Calculated properties

The (010) surface of SiO2 (Pna21) (7.1 Å film) was studied in SevenNet-0 (machine-learned potential), where its surface energy γ equals 1.89 J/m². As measured, SiO2 (phase not stated) has a mean surface energy of 0.287 J/m² (surface free energy in vacuo).